With r²SCAN+U, we obtain for adamite-type Co₂HO₅P a bulk modulus B_0 of 95 GPa. Calculations on Cu₃F₈ (P2₁/c) with r²SCAN yield a m_e* of 5.90 m₀.